First-principles data

formula; space group; theory; result
BaHf(AsO₄)₂; P-3; r²SCAN; "5p orbital population per Ba atom (occupied states) 6.0; normalized first moment of the occupied Ba 5p projected density of states about the VBM -10.35 eV; 5d orbital population per Hf atom (occupied states) 1.7; normalized first moment of the occupied Hf 5d projected density of states about the VBM -3.61 eV; 4s orbital population per As atom (occupied states) 0.5; normalized first moment of the occupied As 4s projected density of states about the VBM -8.17 eV"
TaWGe; P-62m; r²SCAN; "average QTAIM atomic volume of Ta 14.4 Å³; average QTAIM atomic volume of W 17.3 Å³; average QTAIM atomic volume of Ge 16.0 Å³"